Computed values

ordered InSb<sub>0.25</sub>As<sub>0.75</sub> (space group P-43m) was studied in CHGNet 0.3.0 (machine-learned potential), where its highest zone-centre vibration of the computed cell equals 121.4 cm⁻¹ and its energy of mixing from InAs and InSb in the F-43m structure equals 3.072 meV/atom.
Pb<sub>4</sub>O<sub>2</sub>SeTe (space group P2/m) was studied in MACE-MPA-0 (machine-learned potential), where its highest zone-centre vibration of the computed cell equals 209.6 cm⁻¹.
Sn<sub>2</sub>PbHgSeTe<sub>3</sub> (space group Amm2) was studied in SevenNet-0 (machine-learned potential), where its highest zone-centre vibration of the computed cell equals 123.7 cm⁻¹ and its energy of mixing from Pb3HgSeTe3 and Sn3HgSeTe3 in the Amm2 structure equals 5.493 meV/atom.
Within GGA-PBEsol, ordered Mg<sub>0.75</sub>Zn<sub>0.25</sub>Se<sub>0.75</sub>S<sub>0.25</sub> (space group Amm2) is found to have a highest zone-centre vibration of the computed cell of 326.0 cm⁻¹.
Within GGA-PBE, GaBAs<sub>2</sub> (space group Pmn2<sub>1</sub>) is found to have a highest zone-centre vibration of the computed cell of 610.6 cm⁻¹.
Within PET-OMat-S (machine-learned potential), Cs<sub>2</sub>SnI<sub>3</sub>Cl<sub>3</sub> (space group Fmm2) is found to have a highest zone-centre vibration of the computed cell of 259.5 cm⁻¹ and an energy of mixing from Cs2SnI6 and Cs2SnCl6 in the Fm-3m structure of 19.00 meV/atom.
Within r²SCAN, ordered Mg<sub>0.5</sub>Zn<sub>0.5</sub>F<sub>2</sub> (space group I4<sub>1</sub>md) is found to have a highest zone-centre vibration of the computed cell of 524.5 cm⁻¹ and an energy of mixing from MgF2 and ZnF2 in the P42/mnm structure of 1.562 meV/atom.
Within DFT-LDA, diamond cubic Si is found to have a highest zone-centre vibration of the computed cell of 520.3 cm⁻¹.
Within r²SCAN, rutile ZnF2 (space group P42/mnm) is found to have a highest zone-centre vibration of the computed cell of 521.1 cm⁻¹.
ordered ZnSi<sub>0.5</sub>Ge<sub>0.5</sub>P<sub>2</sub> (space group I-4) was studied in GGA-PBE, where its highest zone-centre vibration of the computed cell equals 454.4 cm⁻¹, its energy of mixing from ZnGeP2 and ZnSiP2 in the I-42d structure equals 0.405 meV/atom, its hole mass (harmonic mean over directions) equals 0.273 m_e, its shear modulus (Hill average) equals 51.19 GPa, its Young's modulus (Hill average) equals 126.3 GPa and its Poisson's ratio (Hill average) equals 0.234.
Rb2PdHgI6 (space group I4/mmm) was studied in GGA-PBE, where its highest zone-centre vibration of the computed cell equals 191.3 cm⁻¹.
ordered AlAs<sub>0.5</sub>P<sub>0.5</sub> (space group P-4m2) was studied in GGA-PBEsol, where its highest zone-centre vibration of the computed cell equals 412.8 cm⁻¹ and its energy of mixing from AlP and AlAs in the F-43m structure equals 6.867 meV/atom.
Within GGA-PBEsol, ordered Al<sub>0.5</sub>In<sub>0.5</sub>N (space group P4/mmm) is found to have a highest zone-centre vibration of the computed cell of 629.2 cm⁻¹.
ordered CdSe<sub>0.75</sub>S<sub>0.25</sub> (space group P-43m) was studied in PET-OMat-S (machine-learned potential), where its highest zone-centre vibration of the computed cell equals 236.8 cm⁻¹ and its energy of mixing from CdS and CdSe in the F-43m structure equals 4.038 meV/atom.
Within PET-OMat-S (machine-learned potential), TiO<sub>2</sub> (titanium oxide) (space group P3<sub>1</sub>21) is found to have a highest zone-centre vibration of the computed cell of 965.4 cm⁻¹.
Within SevenNet-0 (machine-learned potential), NaLi<sub>4</sub>ReO<sub>6</sub> (sodium lithium rhenium oxide) (space group C2) is found to have a highest zone-centre vibration of the computed cell of 762.3 cm⁻¹ and an energy of mixing from Na5ReO6 and Li5ReO6 in the C2/m structure of 13.11 meV/atom.